DFT results

Al₃CuP₂Se₂ in P-4m2, tetragonal, at T = 300 K | r²SCAN | median free path (heat carriers) 55 nm | median speed (heat carriers) 2.6 km/s | median lifetime (heat carriers) 22 ps
BaO₈P₂Rh in C2/m, monoclinic, at T = 600 K | r²SCAN | median free path (heat carriers) 1.2 nm | median speed (heat carriers) 2.2 km/s | median lifetime (heat carriers) 0.54 ps
GeMnO₅Pr in P-1, triclinic, at T = 600 K | r2SCAN+U | median free path (heat carriers) 17 nm | median speed (heat carriers) 3.0 km/s | median lifetime (heat carriers) 5.3 ps
Sc2GeBr2 in R-3m, at 300 K | r2SCAN+rVV10 | median free path (heat carriers) 36 nm | median speed (heat carriers) 2.3 km/s | median lifetime (heat carriers) 14 ps